DFT results

Q: What does rVV10 give for the (100) surface of W3Mo2Si10 [C2/m] (8.3 Å film)?
A: The DOS near EF (about ±0.2 eV) is 0.457 states/eV per atom.